Computed values

Compound; Case; Functional; Remark; IE from the bulk valence band edge (two-face mean) [eV]
free-standing (110) film of 8 cation layers cut from zinc blende (F-43m) GaN; pristine surface, indexed using lattice parameters 4.5, 4.5 and 4.5 Å; HSE06 on r2SCAN+rVV10 geometries; "this method missed its lab check; the k-mesh can miss a band edge"; 6.57